La₃SnTe₂ (lanthanum tin telluride) [C2/c] / r2SCAN / contrast of the reflectance between polarisations at 633 nm: 4 points / mean ε2 of the transitions between bands from 800 to 2500 nm: 4.8 / mean absorption of a small sphere in water from 700 to 1350 nm: 6.8 μm² per μm³ / mean absorption of a small sphere in water from 400 to 700 nm: 16.2 μm² per μm³
GaTa₄Te₄Se₄ [F-43m], wavelength: 633, thickness: 10 / r2SCAN+rVV10 / contrast of the reflectance between polarisations at 633 nm: 0 points
Li₃F₂ (lithium fluoride) [R-3m] / r2SCAN+rVV10 / contrast of the reflectance between polarisations at 633 nm: 88 points
4Ha-tantalum diselenide / r2SCAN+rVV10 / contrast of the reflectance between polarisations at 633 nm: 12 points
ZrTi₇N₈ (zirconium titanium nitride) [Fm-3m] / r2SCAN / contrast of the reflectance between polarisations at 633 nm: 0 points / mean ε2 of the transitions between bands from 800 to 2500 nm: 8.1 / mean absorption of a small sphere in water from 700 to 1350 nm: 1.39 μm² per μm³ / mean absorption of a small sphere in water from 400 to 700 nm: 46.4 μm² per μm³
Y₂AsS [R-3m], wavelength: 633, thickness: 10 / r2SCAN / contrast of the reflectance between polarisations at 633 nm: 5 points
Cs-Hg-Cd compound Cs₆Hg₄Cd [P6₃mc] / r2SCAN+rVV10 / contrast of the reflectance between polarisations at 633 nm: 1 points
SrHf₃N₄ (strontium hafnium nitride) [P6₃/mmc], wavelength: 633, thickness: 10 / PBEsol / contrast of the reflectance between polarisations at 633 nm: 14 points / mean absorption of a small sphere in water from 400 to 700 nm: 32.4 μm² per μm³ / mean absorption of a small sphere in water from 700 to 1350 nm: 7.4 μm² per μm³ / mean ε2 of the transitions between bands from 800 to 2500 nm: 15.8